Simulation summary

formula & space group & theory & result \\
\hline
cubic NaAgMnH$_6$ & F$\bar{4}$3m & MACE-MPA-0 (machine-learned potential) & lowest zone-centre optic mode frequency (negative when imaginary) -563.6 cm⁻¹ \\
cubic NbCoNiAl & F$\bar{4}$3m & SevenNet-l3i5 (machine-learned potential) & lowest zone-centre optic mode frequency (negative when imaginary) -45.45 cm⁻¹ \\
tetragonal BaLuTe$_2$F & P4/mmm & PBEsol & lowest zone-centre optic mode frequency (negative when imaginary) 38.34 cm⁻¹ \\
triclinic C$_{12}$H$_4$F$_4$At$_2$O$_2$ & P$\bar{1}$ & rVV10 & lowest zone-centre optic mode frequency (negative when imaginary) 32.80 cm⁻¹ \\
BaCaRh2O8 & C2 & CHGNet 0.3.0 (machine-learned potential) & lowest zone-centre optic mode frequency (negative when imaginary) -36.28 cm⁻¹ \\
orthorhombic PtCo$_3$B$_2$ & Fmm2 & PET-OMat-S (machine-learned potential) & lowest zone-centre optic mode frequency (negative when imaginary) 28.24 cm⁻¹ \\
tetragonal Mg$_5$CuIn & P4/mmm & PBEsol & lowest zone-centre optic mode frequency (negative when imaginary) 100.1 cm⁻¹ \\
trigonal Ba$_3$SrSn$_2$O$_6$ & P$\bar{3}$m1 & PBEsol & lowest zone-centre optic mode frequency (negative when imaginary) -127.8 cm⁻¹; mean electronic dielectric constant ε$_∞$ 4.906; directionally averaged long-wavelength refractive index 2.215; birefringence n$_∥$ − n$_⊥$ relative to the optic axis -0.034 \\
tetragonal MgHg$_2$Be$_2$Te$_5$ & I$\bar{4}$m2 & PBEsol & lowest zone-centre optic mode frequency (negative when imaginary) 20.61 cm⁻¹ \\
orthorhombic Cu$_2$InSn & Amm2 & PBEsol & lowest zone-centre optic mode frequency (negative when imaginary) 84.54 cm⁻¹ \\
tetragonal Pb$_2$ZnOsO$_6$ & I4/m & MACE-MPA-0 (machine-learned potential) & lowest zone-centre optic mode frequency (negative when imaginary) -93.23 cm⁻¹ \\
tetragonal NbSiSe & P4/nmm & rev-vdW-DF2 & lowest zone-centre optic mode frequency (negative when imaginary) 90.38 cm⁻¹ \\
tetragonal FeGa$_4$Al & I4/mcm & MACE-MPA-0 (machine-learned potential) & lowest zone-centre optic mode frequency (negative when imaginary) 75.16 cm⁻¹ \\
monoclinic SnMoS$_4$ & P2/m & rVV10 & lowest zone-centre optic mode frequency (negative when imaginary) -82.48 cm⁻¹ \\
tetragonal Nb$_8$Ru$_3$Cu$_5$ & P4mm & PBEsol & lowest zone-centre optic mode frequency (negative when imaginary) 57.30 cm⁻¹ \\
tetragonal Co$_4$CuIn$_3$ & P4/mmm & PBEsol & lowest zone-centre optic mode frequency (negative when imaginary) 83.16 cm⁻¹ \\